Simulation summary

We ran MS-PBEl on NbSnPtS6 (P3m1) and found that its calculated band gap is 0.0 eV.
When CuV3O8 (C2/m) is calculated with DFT-PBEsol, the calculated band gap is 0.0 eV.
We ran hybrid DFT (HSE06) on C15 Co2Zr (Fd-3m, no. 227) (+1.5% biaxial strain in the (001) plane) and found that its calculated band gap is 0.0 eV.
When Zr2SSe3 (Pmm2, no. 25) is calculated with HSE06+D3(BJ) (remark: doubtful), the calculated band gap is 0.3 eV.